Simulation summary

When an Al(Ge) center (next to 1 Ge and 3 Sn) in trigonal ordered Ge0.75Sn0.25 (P3m1, No. 156) (1 out of 27) is calculated with PBEsol, the lattice constant a is 4.145 Å, the lattice constant c is 6.909 Å, the mean distance from the doped site to its 4 nearest neighbours is 2.564 Å and the change in volume per atom is 0.103 %.
We ran MACE-MPA-0 (machine-learned potential) on a neutral V(Br) center in rhombohedral NaLiClBr (R3m, No. 160) (28-atom supercell, referenced to the pure elements) and found that its formation energy is 3.01 eV.